{"formula": "Rh6VMg5", "sg": "Cmmm", "case": "(010)-oriented surface, 6.5-Å-thick slab", "xc": "r2SCAN", "mean nearest-neighbour distance [angstrom]": 2.552, "geometric slab thickness excluding atomic radii [angstrom]": 4.755, "shortest interatomic distance d_min [angstrom]": 2.434}